- Sn4Si (P3): DFT (r2SCAN) atomic volume 31.9 Å^3/atom
- (111) V₂Mn₃C₃ surface (C2/m): DFT (r2SCAN) work function φ 4.18 eV
- Ca₃MoO₅ (P1̄): DFT (r2SCAN) calculated bandgap 0.44 eV
- MnAu4 (I4/m): DFT (r2SCAN) atomic volume 17.1 Å^3/atom
- AgCo₂O₄ (C2/m): r2SCAN+U atomic volume 10.0 Å^3/atom
- Ca4MgPdSi2 (I4/mcm), (101) surface: DFT-PBEsol surface energy γ 0.97 J m⁻²
- CrRuF₈ (P1̄): r2SCAN+U+rVV10 shear modulus 20 GPa, Young's modulus 48 GPa
- Gd₂SnO₅ (Cm): r2SCAN+rVV10 (remark: the magnetic order is undecided) total magnetic moment per atom 0.22 μB per atom
- LiAlB₄C₄ (P6₃mc): DFT (r2SCAN) shear modulus 107 GPa, Young's modulus 264 GPa
- Ca₃LaHfTa₃O₁₄ (R3̄m): DFT (r2SCAN) atomic volume 13.3 Å^3/atom
- BiPtAlSe₄ (I4/mcm): r2SCAN+rVV10 E_f -0.51 eV/atom
- YZn₂MoO₆ (Pc): DFT (r2SCAN) E_f -2.37 eV/atom